DFT results

CeIr$_{3}$(0001) surface (space group R$\bar{3}$m)
functional: RPBE
E$_{ads}$(O) from RPBE: -1.03 eV

CsRu$_{2}$As$_{2}$(001) surface (space group I4/mmm)
functional: RPBE
E$_{ads}$(O) from RPBE: 0.331 eV
*OOH adsorption energy ΔE from RPBE: 2.96 eV
ΔE(*O) − ΔE(*OOH) (GGA-RPBE): -2.63 eV